Simulation summary

formula & symmetry & system & functional & remark & result \\
\hline
Ba3In2O6 & I4/mmm & La on Ba's site, site 2a at 0 0 0, in the growth that favours it most & r²SCAN with HSE06 band edges & further charges may be stable; Its formation energy is below zero at every Fermi level, so either the crystal takes up this defect in bulk, or a competing phase that would limit it isn't listed & formation energy E_f of the defect with charge +1 for a Fermi level at the top of the valence band -2.29 eV; formation energy E_f of the defect with charge 0 for a Fermi level at the top of the valence band -0.21 eV \\
CaZn(CO3)2 & R-3 & interstitial Zn, in the growth that favours it most & r²SCAN with HSE06 band edges & further charges may be stable & formation energy E_f of the defect with charge +1 for a Fermi level at the top of the valence band 0.71 eV \\
rhombohedral Sc₂(CN₂)₃ (scandium carbodiimide) & R-3c & Mn_Sc center, host decomposition products as atomic reservoirs & r²SCAN with HSE06 band edges & - & formation energy E_f of the defect with charge +1 for a Fermi level at the top of the valence band -0.26 eV; formation energy E_f of the defect with charge 0 for a Fermi level at the top of the valence band 1.28 eV \\
orthorhombic MgO₅Te₂ & Pbcn & Mgᵢ center, in the growth environment that most promotes this defect & r²SCAN with HSE06 band edges & further charges may be stable & formation energy E_f of the defect with charge +1 for a Fermi level at the top of the valence band 2.25 eV \\
monoclinic V₂O₅ (vanadium(V) oxide) & Cc & Ti_V center, 4a (0.2, 0.27, 0.71), allowed μi giving the lowest defect ΔHf & r²SCAN with HSE06 band edges & - & formation energy E_f of the defect with charge +2 for a Fermi level at the top of the valence band -0.37 eV \\
cubic Au₃NbTe₄ & P-43m & Ba_Au center, in the growth environment that most promotes this defect & r²SCAN+rVV10 with HSE06 band edges & further charges may be stable & formation energy E_f of the defect with charge -1 for a Fermi level at the top of the valence band 3.94 eV \\
cubic ordered AlSb₀.₂₅As₀.₇₅ & P-43m & Asᵢ center, in the growth environment that most promotes this defect & r²SCAN+rVV10 with HSE06 band edges & further charges may be stable & formation energy E_f of the defect with charge +3 for a Fermi level at the top of the valence band 2.58 eV; formation energy E_f of the defect with charge +2 for a Fermi level at the top of the valence band 3.09 eV \\
Ba2TmNbO6 & Fm-3m & La on Ba's site, in the growth that favours it most & r²SCAN with HSE06 band edges & further charges may be stable & formation energy E_f of the defect with charge +1 for a Fermi level at the top of the valence band -3.23 eV; formation energy E_f of the defect with charge 0 for a Fermi level at the top of the valence band 0.88 eV \\
clinocervantite (diantimony tetroxide) & - & C_O center, 8f (0.19, 0.45, 0.68), growth conditions giving the lowest defect formation energy & r²SCAN with HSE06 band edges & - & formation energy E_f of the defect with charge +3 for a Fermi level at the top of the valence band 1.50 eV \\
rutile tin dioxide & P4₂/mnm & Cr_Sn center, in the growth environment that most promotes this defect & r²SCAN with HSE06 band edges & - & formation energy E_f of the defect with charge +2 for a Fermi level at the top of the valence band -0.44 eV; formation energy E_f of the defect with charge +1 for a Fermi level at the top of the valence band -0.25 eV; formation energy E_f of the defect with charge 0 for a Fermi level at the top of the valence band 0.92 eV \\
rhombohedral Cd₂HgO₃ & R-3m & Hg_Cd center, host decomposition products as atomic reservoirs & r²SCAN with HSE06 band edges & - & formation energy E_f of the defect with charge +1 for a Fermi level at the top of the valence band 0.23 eV \\
LaV2O6(IO3) & Pbcm & Mo on V's site, site 4d at 0.18 0.77 0.25, in equilibrium with the phases into which the crystal would decompose & r²SCAN with HSE06 band edges & further charges may be stable & formation energy E_f of the defect with charge +1 for a Fermi level at the top of the valence band -1.66 eV; formation energy E_f of the defect with charge 0 for a Fermi level at the top of the valence band 1.50 eV \\